When the reaction Ga-O + H2O → Ga-OH + H-O of one molecule with one Ga-O bond in Ga₂O₃ (amorphous) (one representative bond, d(Ga–O) = 1.82 Å, forming ∠Ga–O–Ga = 119° and 133°, attacked Ga bound to 4 O, leaving O to 3 Ga) is calculated with transition-state theory on r2SCAN+rVV10 (remark: not checked against measurements; a learned potential made the glass; other bonds change too; may be several orders of magnitude too high; the search is unsure in glasses with a metal; the attacked bond doesn't fully break; no tunnelling or back reaction), the decadic logarithm of the rate coefficient in s⁻¹ for a molecule in the site neighbouring the bond at 25 °C is -19.3 and the log10 of the reaction rate per bond in s⁻¹ at 25 °C, in equilibrium with the gas at 1 bar is -19.3.

We ran r2SCAN-D4//ωB97X-D3(BJ) on ion-pair production in the gas phase (e + SnCl₂Br₂ → SnCl₂Br⁺ + Br⁻ + e) (remark: not checked against measurements) and found that its thermochemical threshold at 0 K is 8.23 eV.

We ran HSE06 on In_{Si}–Cᵢ in Si-I (charge 0, spin 1/2, about Cs symmetry, nucleus: Si with 4 Si at 2.33 to 2.36 Å, 3.41 Å from the atom with the most spin, mean of 2 alike) (remark: sensitive to the k-mesh; the isotropic part lacks core polarization) and found that its eigenvalue of A(²⁹Si) closest to zero is -20.9 MHz, its ²⁹Si A-tensor principal component of second-largest magnitude is -21.4 MHz and its ²⁹Si principal hyperfine coupling constant of largest magnitude is -37.2 MHz.

We ran r2SCAN+rVV10 on initially bare TiN(100), after replacing 5.6 N per nm² by 3 Cl each (0.71 nm² cell) (remark: a rebuilt layer, which a real surface needn't reach) and found that its ⟨q_Bader⟩ before modification, surface Ti sites taking up 1 added Cl is 1.79 e, its post-modification mean Bader charge of surface Ti bound to 1 added Cl is 1.75 e, its mean Ti–N back-bond length before modification, for back bonds that stay intact, surface Ti bonded to 1 of the added Cl is 2.105 angstrom and its ⟨d(Ti–N)⟩ of the intact back bonds after modification for surface Ti bonded to 1 of the added Cl atoms is 2.089 angstrom.

We ran transition-state theory on r2SCAN+rVV10 on the reaction Si-O + H2 → Si-H + H-O of one molecule with one Si-O bond in amorphous SiO2 (at one 1.63 Å bond picked as typical, with the attacked Si bonded to 4 O, and the leaving O to 2 Si at an angle of 142° to the bond) (remark: not checked against measurements; a learned potential made the glass; no tunnelling or back reaction) and found that its pre-exponential factor including the ZPE term at 900 °C (log10 of the value in s⁻¹) is 9.1.

We ran r2SCAN+rVV10 with PBEsol's Born charges and ε∞ on a (001)-oriented TiO₂/ZrO₂ superlattice in the rutile structure (2 then 1 cation planes per repeat, cell relaxed to zero stress and then held fixed, C2/c symmetry, axes referred to ideal rutile with a ≤ b, one domain, 0 K) (remark: this method missed its lab check; the rutile cell can't hold a distortion that may lower it; its symmetry isn't settled; undoped rutile TiO2 comes out much too soft) and found that its mean static relative permittivity is 148, its out-of-plane ε_s is 105, its zero-frequency relative permittivity along a is 169, its static dielectric constant along b is 169 and its total (ionic + electronic) dielectric constant in the c direction is 105.

We ran transition-state theory on ωB97M-V//r2SCAN+rVV10 on the reaction O-H* + butanal → O-(butanal·H)* on (0001) surface of β-Si₃N₄ with 6.0 OH and 6.0 NH groups per square nanometre (surface cell area 1.50 nm², p = 10 Pa) (remark: r2SCAN+rVV10 missed its lab check on sticking probabilities; an unconfirmed saddle; the product can fall back, so it assumes a further step that takes 1 s; the slab has a lower form; with estimated vibrations) and found that its lg(r_net / s⁻¹) per site, competing pathways excluded, T = 150 °C is -5.3, its lg(r_net / s⁻¹) per site, competing pathways excluded, T = 250 °C is -7.0, its lg(r_net / s⁻¹) per site, competing pathways excluded, T = 350 °C is -8.2 and its lg(r_net / s⁻¹) per site, competing pathways excluded, T = 450 °C is -9.1.

We ran r2SCAN+rVV10 on a full inhibitor layer of chlorotrimethylsilane (bound by SiMe3Cl → SiC3H8Cl* + ½ H2) on bare Ru(0001) (1.57 nm² cell, 1.9 molecules per nm²) (remark: this method missed its lab check on layers' densities and losses; a denser layer of further products may form; a molecule has in effect broken; another form might fill its gaps) and found that its reaction energy per molecule, averaged over the layer is -1.21 eV.

We ran TASK on r2SCAN geometries on the (111) CTB in cubic ZnS [F4̄3m] (rotational twin, 3% out-of-plane tensile strain, constant-stress energetics (work against the stress included), periodic array with 36 Å spacing) (remark: not checked against measurements; a shift away from the gap comes only from the repetition) and found that its calculated narrowing of the energy gap E_g is -0.005 eV, its valence band edge shift with respect to the perfect crystal is 0.002 eV and its conduction band minimum relative to that of the pristine bulk is 0.007 eV.

We ran optB88-vdW//rev-vdW-DF2 on Al(CH₃)Cl₂ adsorbed on the Rh(211) surface (remark: the same calculation in rev-vdW-DF2 missed its lab check; some starts fell apart, so it may be short-lived) and found that its adsorption energy E_ads (negative = bound) is -2.68 eV and its E_form using solid Al and CH₄, HCl and H₂ gases as references is -4.46 eV.

We ran r2SCAN on an H atom (of a hydroxyl; nearest O at 1.001 and 1.61 Å; its O has Zn at 1.94 Å (which has 4 O), Ga at 2.14 Å (5 O), In at 2.25 Å (4 O)) at interstitial H (charge -1; as a hydroxyl; nearest metals Zn at 2.4 Å, Ga at 2.5 Å, Ga at 2.6 Å, In at 2.8 Å and Ga at 2.8 Å) in amorphous indium gallium zinc oxide with an atomic ratio of In:Ga:Zn = 2:1:2 (remark: such values missed their lab check, which had only other elements; a learned potential made the glass; the structure isn't a minimum in HSE06; it may ionize in a larger cell; metals trap two of the electrons, and in HSE06 such forms are almost never as stable as charge +1; includes a lasting rearrangement of the glass) and found that its C_Q (e²qQ/h) of ²H is 0.186 MHz and its quadrupolar asymmetry is 0.04.

We ran RPBE on Si at the Ru(0001)/β-Si₃N₄(0001) coincidence interface (area per solute 1.58 nm², supercell with 25:3 surface cells, rotation angle 30°, in-plane strains in Si₃N₄ of 2.6% and 2.6%) (remark: the same calculation in r2SCAN missed its lab check; an idealized interface, with no sites tried inside the Si3N4) and found that its change in ideal work of separation per segregant atom, Rice-Wang thermodynamic model, segregant on the Ru fracture surface (negative if embrittling) is -0.03 eV.

We ran binary-encounter-Bethe (BEB) theory on Hartree-Fock orbitals with an ωB97M-V threshold on gaseous TeCl(NCO) (name: chloro(isocyanato)tellurium) (remark: not checked against measurements) and found that its electron-impact total ionization cross section (TICS) at 10 eV is 0.290 Å², its electron-impact total ionization cross section (TICS) at 12 eV is 0.761 Å², its electron-impact total ionization cross section (TICS) at 15 eV is 1.89 Å², its electron-impact total ionization cross section (TICS) at 20 eV is 4.26 Å², its electron-impact total ionization cross section (TICS) at 30 eV is 7.78 Å² and its electron-impact total ionization cross section (TICS) at 50 eV is 10.7 Å².

We ran DD-PBE0 on HSE06 geometries on a V_{Ge} center in diamond-cubic Ge [Fd3̄m] (at the measured lattice, charge -1, spin 1/2, about Cs symmetry, nucleus: Ge with 4 Ge at 2.45 to 2.49 Å, 2.49 Å from the atom with the most spin) (remark: probably depends on the cell's size; sensitive to the k-mesh; the isotropic part lacks core polarization) and found that its isotropic hyperfine coupling A_iso of the ⁷³Ge nucleus is -6.61 MHz and its anisotropic ⁷³Ge hyperfine coupling constant b (A∥ = a + 2b) is -0.99 MHz.

When the loss of H⁺ from the neutral complex [SeO(OH)₂] to give [SeO₂(OH)]⁻ in water is calculated with r2SCAN-D4/SMD//B3LYP-D4 with no outer waters and a literature proton hydration energy (remark: the same calculation in ωB97M-V/SMD missed its lab check; the method's mean absolute error on like measurements is 4.0 log units), the ionisation constant pKa at 25 °C is 4.7.

We ran r2SCAN on a single F-for-O substitution in an amorphous oxide with cation composition In:Ga:Zn = 2:1:1 (charge +1, as a fluoride ion, with F bonded to Zn at 2.15 Å, In at 2.27 Å, In at 2.30 Å, Zn at 2.35 Å) (remark: a learned potential made the glass) and found that its highest defect-mode frequency in the harmonic, fixed-host approximation is 313 cm^-1 and its Bader partial charge on that fluorine is -0.81 e.

We ran r2SCAN+rVV10 on rescaled r2SCAN geometries on interstitial O in Ir [Fm-3m] (under 1 bar each of H2O and H2, if no compound forms) (remark: the same calculation in r2SCAN missed its lab check on heats of solution) and found that its log₁₀ c_eq (dissolved O atoms per host atom, T = 100 °C) is -63.3, its log₁₀ c_eq (dissolved O atoms per host atom, T = 400 °C) is -36.1 and its log₁₀ c_eq (dissolved O atoms per host atom, T = 800 °C) is -23.3.

When an O atom (bonded to 2 In and 1 Ga; 3.24 Å from the defect) at interstitial H (charge -1; as H on metal; nearest metals Ga at 1.8 Å, In at 2.0 Å, In at 2.7 Å, In at 3.1 Å and In at 3.4 Å) in amorphous In-Ga mixed oxide with a molar In-to-Ga ratio of 1:1 is calculated with r2SCAN (remark: not checked against measurements; a learned potential made the glass; usually not the lowest form at this charge; includes a lasting rearrangement of the glass; without the cell's charged background, about 0.2 eV higher per unit of positive charge; with the core hole its sign may differ), the O 1s BE shift (initial state only) vs. mean O BE of the defect-free film is -0.30 eV and the defect-induced initial-state shift in the O 1s binding energy of the same atom is 0.14 eV.

When the 24 Ga atoms in InGaZnO₄ (amorphous, low density, 5.53 g/cm³) (undefected host, quenched structure no. 2) is calculated with HSE06 on r2SCAN geometries (remark: such values missed their lab check; a learned potential made the glass), the avg. ⁷¹Ga QCC magnitude (C_Q, all sites) is 17.7 MHz, the average absolute ⁷¹Ga NQCC (C_Q) across the 18 sites bonded to 4 O atoms is 17.4 MHz and the average absolute ⁷¹Ga NQCC (C_Q) across the 6 sites bonded to 5 O atoms is 18.6 MHz.

We ran RPBE on substitutional P on the Al sublattice at the Σ9 (221)/[11̄0] STGB in CsCl-type RuAl (1 solute atom per 0.80 nm²) (remark: not checked against measurements) and found that its Rice-Wang change in work of separation per solute atom, solute at its most stable site on either fracture surface (negative if embrittling) is -0.35 eV.

When gaseous MoCl3I⁺ (cation of: trichloroiodomolybdenum) is calculated with ωB97M-V//ωB97X-D3(BJ), the GS spin multiplicity is 2.

When one added water molecule (whole or as two hydroxyls) in amorphous In-Ga-Zn oxide (In:Ga:Zn = 1:3:2) (at a site beside a void where it rests at charge 0 as two hydroxyls, with O bonded to Zn at 2.09 Å, In at 2.27 Å, In at 2.31 Å, and O bonded to Ga at 2.00 Å, Ga at 2.05 Å) is calculated with r2SCAN (remark: a learned potential made the glass; not checked against measurements, and a related check on crystals missed; one site in one model), the ΔE(molecule → 2 OH) is -0.17 eV.

When the H adatom defect in free-standing monolayer GaSe is calculated with HSE06 (remark: the same atoms are lower as another defect; such sites, shapes and spins missed their lab check), the height of the H atom above the outermost atomic plane (q = 0) is 1.20 angstrom, the Bader charge on H (q = 0) is -0.07 e, the total spin magnetisation (q = -1) is 0.0 μB, the shortest H–Ga interatomic distance at charge -1 is 1.56 angstrom, the height of the H atom above the outermost atomic plane (q = -1) is 2.20 angstrom and the Bader charge on H (q = -1) is -0.36 e.

We ran HISS on interstitial hydrogen close to the interface of m-HfO₂(001) with amorphous SiO₂ (distance to interface 1 = 1.6 Å, in a-SiO₂, CN(O) = 1 at q = +1, CN(Si) = 1 at q = -1) (remark: one site in one model; shallow levels aren't counted; includes a wider rearrangement of the stack) and found that its stable charge state (E_F at VBM of monoclinic HfO₂) is 1 e and its most stable charge state with the Fermi level at the conduction-band minimum of monoclinic HfO₂ is -1 e.